surface reaction C₂H₅* + O* ⟶ C₂H₄* + OH* on the Mo(321) slab by r2SCAN+rVV10//rev-vdW-DF2 (remark: the same calculation in rev-vdW-DF2 missed its lab check) -> activation barrier with respect to the separately adsorbed reactants 1.50 eV
the reaction Al(CH3)3* + RuCl4* → Al(CH3)3Cl* + RuCl3* on Ru(0001) by RPBE//rev-vdW-DF2 (remark: only an estimate, as no saddle converged) -> activation barrier with respect to the separately adsorbed reactants 0.25 eV
cyclo[C(CHCH)CHCHCHCH]_ad + O_ad → cyclo[C(CHC)CHCHCHCH]_ad + OH_ad on the (111) surface of Ir by r2SCAN+rVV10//rev-vdW-DF2 (remark: the same calculation in rev-vdW-DF2 missed its lab check) -> activation barrier with respect to the separately adsorbed reactants 1.48 eV
reaction RhCp(CO)2* + O* → RhCp(CO)* + CO2* on Rh(111) precovered with 5.1 O per nm², 1.57 nm² of surface per periodic cell by RPBE//rev-vdW-DF2 (remark: the barrier may be too high, as the path starts above the reactants' lowest state) -> activation barrier with respect to the separately adsorbed reactants 1.45 eV
the reaction SiH4* + F* → SiH3* + HF* on Si-terminated tetragonal MoSi2(112) by optB88-vdW//rev-vdW-DF2 (remark: the same calculation in rev-vdW-DF2 missed its lab check) -> activation barrier with respect to the separately adsorbed reactants 2.05 eV
conversion of surface-bound WOF₄ and AlH₃ into surface-bound AlH₃F and WOF₃ on W(110) by r2SCAN+rVV10//rev-vdW-DF2 (remark: the same calculation in rev-vdW-DF2 missed its lab check) -> activation barrier with respect to the separately adsorbed reactants 0.39 eV